Simulation summary

| Formula | Symmetry | Case | Theory | Remark | Result |
|---|---|---|---|---|---|
| Be2Ge3O8 | C2/m | temperature: 300 | Boltzmann equation in PET-MAD, on a structure that the potential relaxed and DFT didn't | - | mean lattice thermal conductivity κ_L at room temperature (BTE, machine learning potential) 34.90 W/(m K); lattice thermal conductivity along the most conductive direction at room temperature from the Boltzmann transport equation with a machine-learned potential 48.80 W/(m K); smallest principal value of the MLIP-based BTE lattice thermal conductivity tensor at room temperature 22.45 W/(m K); lattice thermal conductivity anisotropy ratio κ_max/κ_min at room temperature (BTE, machine-learned potential) 2.17; direction-averaged LTC in the isotopically pure limit at room temperature (MLP-based phonon BTE) 36.62 W/(m K); average phonon linewidth-to-frequency ratio at room temperature from the Boltzmann transport equation with a machine-learned interatomic potential 0.80 % |
| MoGeAs | C2/m | temperature: 300 | Boltzmann equation in PET-MAD, on a structure that the potential relaxed and DFT didn't | without scattering by electrons; metallic, and in good metals electrons carry most of the heat; the lattice part leaves out scattering by electrons, so may be too high | mean lattice thermal conductivity κ_L at room temperature (BTE, machine learning potential) 11.79 W/(m K); lattice thermal conductivity along the most conductive direction at room temperature from the Boltzmann transport equation with a machine-learned potential 12.48 W/(m K); smallest principal value of the MLIP-based BTE lattice thermal conductivity tensor at room temperature 10.51 W/(m K); lattice thermal conductivity anisotropy ratio κ_max/κ_min at room temperature (BTE, machine-learned potential) 1.19; direction-averaged LTC in the isotopically pure limit at room temperature (MLP-based phonon BTE) 12.49 W/(m K); a-axis lattice thermal conductivity at room temperature (BTE, machine-learned potential) 11.84 W/(m K) |
| Mg6LuKSe2S6 | P-3m1 | temperature: 300 | Boltzmann equation in PET-MAD, on a structure that the potential relaxed and DFT didn't | - | mean lattice thermal conductivity κ_L at room temperature (BTE, machine learning potential) 8.41 W/(m K); lattice thermal conductivity along the most conductive direction at room temperature from the Boltzmann transport equation with a machine-learned potential 11.57 W/(m K); smallest principal value of the MLIP-based BTE lattice thermal conductivity tensor at room temperature 2.09 W/(m K); lattice thermal conductivity anisotropy ratio κ_max/κ_min at room temperature (BTE, machine-learned potential) 5.54; direction-averaged LTC in the isotopically pure limit at room temperature (MLP-based phonon BTE) 8.78 W/(m K); average phonon linewidth-to-frequency ratio at room temperature from the Boltzmann transport equation with a machine-learned interatomic potential 0.90 % |
| In2Te4S | P-1 | temperature: 300 | Boltzmann equation in PET-MAD, on a structure that the potential relaxed and DFT didn't | - | mean lattice thermal conductivity κ_L at room temperature (BTE, machine learning potential) 1.30 W/(m K); lattice thermal conductivity along the most conductive direction at room temperature from the Boltzmann transport equation with a machine-learned potential 2.99 W/(m K); smallest principal value of the MLIP-based BTE lattice thermal conductivity tensor at room temperature 0.26 W/(m K); lattice thermal conductivity anisotropy ratio κ_max/κ_min at room temperature (BTE, machine-learned potential) 11.71; direction-averaged LTC in the isotopically pure limit at room temperature (MLP-based phonon BTE) 1.32 W/(m K); average phonon linewidth-to-frequency ratio at room temperature from the Boltzmann transport equation with a machine-learned interatomic potential 2.30 % |